DFT results

When Ti5Zn2Al (P4/mmm, tetragonal) is calculated with r2SCAN, the heat of formation is -0.25 eV per atom.

We ran r2SCAN on TiSiO4 (F-43m, cubic) and found that its heat of formation is -3.09 eV per atom.